According to r²SCAN, Li2Pt [P6/mmm] has a density of 8.66 g/cm3, an energy above the convex hull of competing phases of -53 meV/atom, an atomization energy per atom of 3.50 eV per atom and a DOS(E_F) of 0.22 per eV per atom.